Computed values

monoclinic W$_3$MoS$_2$Se$_6$ [Pm, #6], uniaxial strain ∥ [010]: +4.5% by HSE06@PBE → calculated bandgap 1.19 eV
Ca3ScCrO6 [R-3c] by r2SCAN → magnetization M 0.00 Bohr magnetons per atom
cubic RhPtCuAl [F$\bar{4}$3m, #216], at 9 gigapascals by PBEsol → lattice parameter a 5.961 Å, ρ$_{calc}$ 12.18 g/cm3, mean nearest-neighbour (NN) spacing 2.581 Å, shortest Pt nearest-neighbour distance 2.581 Å, longest center-to-vertex distance in the Pt coordination polyhedron 2.581 Å, volume change -3.925 %
half-Heusler HfNiSi, -0.75% biaxial strain parallel to (001) by PET-OMat-S (machine-learned potential) (remark: without LO-TO splitting) → highest optical phonon frequency at Γ 315 cm-1